DFT (PBE) run on (0 1 0)-oriented monoclinic Ge5SSeTe3 surface (No. 8), t_film = 6.2 Å finished: IP = 4.98 eV